zinc blende GaSb, Hf_Ga center, defect charge of +1 by DFT (r2SCAN) → diagonal element of the isotropic on-site force-constant matrix of Hf 11.2 eV/Å²